Simulation summary

rhombohedral TaWCN (R3m); PET-MAD-S 1.6 (machine-learned potential); E$_{form}$: -0.44 eV/atom
CuPt-ordered GaP$_{0.5}$As$_{0.5}$; DFT-PBEsol; E$_{form}$: -0.35 eV/atom
monoclinic PtAu$_2$CoSi$_4$ (Pm); MS2 (remark: doubtful: it includes the strain energy of another functional's geometry); E$_{form}$: -0.11 eV/atom
orthorhombic Ag$_3$In$_3$Sn$_2$ (Pmm2); DFT-PBEsol (remark: doubtful: it includes the strain energy of another functional's geometry); E$_{form}$: 0.06 eV/atom
cubic Li$_3$SbTe$_4$ (P$\bar{4}$3m); DFT-PBE; E$_{form}$: -0.49 eV/atom
TiCuBi (P63/mmc); DFT-PBE; E$_{form}$: 0.10 eV/atom
trigonal In$_3$Ga$_2$AlSb$_6$ (P3m1); WC (remark: doubtful: it includes the strain energy of another functional's geometry); E$_{form}$: -0.07 eV/atom
tetragonal ordered Ba$_{0.5}$Ca$_{0.5}$SnO$_3$ (P4/mmm); MACE-MPA-0+D3(BJ) (machine-learned potential); E$_{form}$: -2.41 eV/atom
tetragonal MgCuSe$_2$ (P4mm); rev-vdW-DF2; E$_{form}$: -0.34 eV/atom
trigonal Ga$_4$GeTe$_7$ (P$\bar{3}$m1); r2SCAN+rVV10; E$_{form}$: -0.19 eV/atom
orthorhombic AlH$_3$ (Cmcm); PET-MAD-S 1.6 (machine-learned potential); E$_{form}$: -0.02 eV/atom [lab value: AlH3 (R-3c): formation enthalpy -11 kJ/mol]
cubic K$_2$PbIF$_6$ (Fm$\bar{3}$m); DFT (LDA) (remark: doubtful: it includes the strain energy of another functional's geometry); E$_{form}$: -2.04 eV/atom